Formula, Symmetry, Case, observed, Theory, Remark, Result
MgSiO3, "R32, #155", uniaxial [1-100] strain of +2.4%, -, PBEsol+D3, -, effective mass of electrons 0.36 m_e
Sn2CGe, "Pmn21, #31", -, -, PBEsol, -, cell volume per atom 21.4 Å3/atom
Sn3SiSe8, "Pmmm, #47", -, -, PBE, -, cell volume per atom 27.2 Å3/atom
MnCoLuO4, "R3m, #160", under biaxial strain of -3% in the (0001) plane, -, WC, -, net magnetic moment μ 0.97 Bohr magnetons per atom
tetragonal perovskite TiBaO3, -, -, "electronic permittivity = 5.8 (square of refractive index), refractive index = 2.4 (perovskite), size of the birefringence = 0.055 (tetragonal, single crystal, 298 K, negative, n_c - n_a = -0.055)", PBE, -, wavenumber of the lowest-lying optical phonon at the Brillouin zone centre (negative if imaginary) -130.4 cm⁻¹; mean electronic dielectric constant ε∞ 5.808; long-wavelength index of refraction (isotropic average) 2.410; double refraction (ne − no) -0.213
MoNb3S4Se4, "Pm, #6", -, -, PBE+D3(BJ), doubtful, DOS near EF (about ±0.4 eV) 0.577 states/eV per atom
Mo3WS2Se6, "Cm, #8", under biaxial strain of -1.5% in the (100) plane, -, PBE+D3(BJ), doubtful, effective mass of electrons 0.48 m_e
TiHf, P4/mmm, -, -, PBEsol, -, DOS near EF (about ±0.2 eV) 1.642 states/eV per atom; average Fermi velocity 3.752 10⁵ m/s; structural energy difference relative to the Pmm2 form 83.34 meV/atom